At the r2SCAN meta-GGA level, Ba4SrAu2S7O (space group Cm, monoclinic) (under biaxial strain of +3% in the (100) plane, other dimensions fixed) shows an E_strain of 11.07 meV/atom and an average of the two in-plane principal stresses (tension taken as positive) of 2.032 GPa.

At the GGA-PBEsol level, wurtzite boron phosphide ((11-20) plane strained biaxially by +0.75%) shows an E_strain of 1.482 meV/atom and an average of the two in-plane principal stresses (tension taken as positive) of 3.343 GPa.

According to r2SCAN meta-GGA, InGa4As2Sb3 (space group Imm2) (+2% biaxial strain in the (001) plane) has an E_strain of 6.033 meV/atom and an average of the two in-plane principal stresses (tension taken as positive) of 1.712 GPa.

At the PET-MAD-S 1.6 (machine-learned potential) level, ordered Ge0.5Si4.5C (space group Pmm2, orthorhombic) (uniaxial strain ∥ [100]: +2.4%, transverse dimensions constant) shows an E_strain of 5.325 meV/atom and a uniaxial stress (tension positive) of 4.443 GPa.

According to MACE-MPA-0 (machine-learned potential), AcHgO6I (space group P312, trigonal) ((0001) plane strained biaxially by +3%) has an E_strain of 14.83 meV/atom and an average of the two in-plane principal stresses (tension taken as positive) of 4.839 GPa.

According to PBEsol+D3(BJ), Mg2Hg3Se3Te2 (space group R3m) (-3% biaxial strain in the (0001) plane) has an E_strain of 12.60 meV/atom and an average of the two in-plane principal stresses (tension taken as positive) of -2.297 GPa.

At the r2SCAN meta-GGA level, RbO2Cl (space group Cmcm, orthorhombic) ((001) plane strained biaxially by +1%) shows an E_strain of 0.506 meV/atom and an average of the two in-plane principal stresses (tension taken as positive) of 0.406 GPa.

According to r2SCAN meta-GGA, 6H-silicon carbide ((10-10) plane strained biaxially by +1%) has an E_strain of 3.643 meV/atom and an average of the two in-plane principal stresses (tension taken as positive) of 5.559 GPa.

According to optB88-vdW, WSTe (space group R3m) (-0.5% biaxial strain in the (0001) plane) has an E_strain of 0.739 meV/atom and an average of the two in-plane principal stresses (tension taken as positive) of -1.031 GPa.

At the r2SCAN meta-GGA level, YBS3 (space group C2/m) (+1.5% biaxial strain in the (001) plane) shows an E_strain of 3.535 meV/atom and an average of the two in-plane principal stresses (tension taken as positive) of 2.060 GPa.

At the r2SCAN meta-GGA level, ScGa2AlN4 (space group P3m1, trigonal) ((0001) plane strained biaxially by -1.5%) shows an E_strain of 6.389 meV/atom and an average of the two in-plane principal stresses (tension taken as positive) of -5.773 GPa.

According to SevenNet-0 (machine-learned potential), CaAl2O4 (space group P21/m) (+0.8% biaxial strain in the (001) plane) has an E_strain of 1.441 meV/atom and an average of the two in-plane principal stresses (tension taken as positive) of 2.675 GPa.

At the PBEsol+D3(BJ) level, Te (tellurium) (space group P3_121, trigonal) (uniaxial strain ∥ [0001]: +1%, transverse dimensions constant) (remark: doubtful: it relaxed to a cell whose proportions differ from the given one's by over 8%) shows an E_strain of 1.040 meV/atom and a uniaxial stress (tension positive) of 1.016 GPa.

According to PET-OMat-S (machine-learned potential), Y2TeSe (space group R3m) (+1.5% uniaxial strain along [11-20]) has an E_strain of 1.225 meV/atom and a uniaxial stress (tension positive) of 1.010 GPa.

According to MACE-MPA-0+D3(BJ) (machine-learned potential), MgYScHfO6 (space group R3, rhombohedral) (under biaxial strain of -3.6% in the (0001) plane, other dimensions fixed) has an E_strain of 42.14 meV/atom and an average of the two in-plane principal stresses (tension taken as positive) of -16.70 GPa.

At the r2SCAN meta-GGA level, Zn2Y2Cu2As3P (space group Cm) (-1% biaxial strain in the (001) plane) shows an E_strain of 1.519 meV/atom and an average of the two in-plane principal stresses (tension taken as positive) of -1.262 GPa.